Simulation summary

With HSE06 ΔSCF on r2SCAN+rVV10 geometries, we obtain for a C atom (in a molecule with no bond to the surface; bonded to 3 H and C) of intact adsorbed BuSH on SiO2(101) (α-cristobalite, single SiOH: 4.9 nm⁻²) (coverage 0.61 per nm²) (remark: not checked against measurements) a core-level C 1s binding-energy shift (relative to C bonded to 3 H and C in gaseous BuSH) of -0.71 eV.
Calculations on a C atom (in C4CrO4; bonded to O and Cr, and to 2 Ru of the surface) of reacted Cr(CO)6 (split into C4CrO4 (on Ru) and 2 × CO (on Ru)) on bare Ru(0001) (coverage 0.99 per nm²) with PBEsol ΔSCF on r2SCAN+rVV10 geometries (remark: not checked against measurements; other products may be lower) yield a ΔBE(C 1s) vs. C bonded to O and Cr in Cr(CO)6(g), bare-surface work function added of -3.33 eV.